Calculated properties

Task: estimate the r²SCAN+rVV10 result for Ba$_{2}$AgO [P2$_{1}$/c, #14].
Answer: resistivity times mean free path along worst axis 186 ×10⁻¹⁶ Ω m²

Q: What does r2SCAN give for LaZnSnH [P4/nmm, #129]?
A: The resistivity times mean free path along worst axis is 121 ×10⁻¹⁶ Ω m².